Computed values

B2 YAu
functional: BEEF-vdW
unit-cell edge length a: 3.627 Å
observed: a = 3.559 Å (CsCl type, 298 K)

α-Mg3Bi2 in P-3m1, no. 164
functional: revTPSS
unit-cell edge length a: 4.674 Å
c-axis length: 7.346 Å
observed: a = 4.675, c = 7.416 Å (La2O3 type, low-temperature alpha form)